We ran OFR2 on Ag$_{2}$PdSe$_{2}$ (space group Cmc2$_{1}$, no. 36) and found that its heat of formation is -0.2 eV/atom.